First-principles data

Within r2SCAN with HSE06 band edges, the Ho/BP (110) interface (remark: this method failed a lab check: a barrier's change between two contacts on one III–V crystal; this method failed a lab check: a barrier's change between two nitrides or other such compounds on Si or Ge; 4f levels left out) is found to have an E_c − E_F at the interface of 1.28 eV and an E_F − E_v at the interface of 0.66 eV.

P63mc AlN(10-10) on Fm-3m Cu(100) was studied in r2SCAN+rVV10 (remark: this method missed its lab check), where its static dielectric constant ε_⊥ of the film perpendicular to its plane equals 7.89.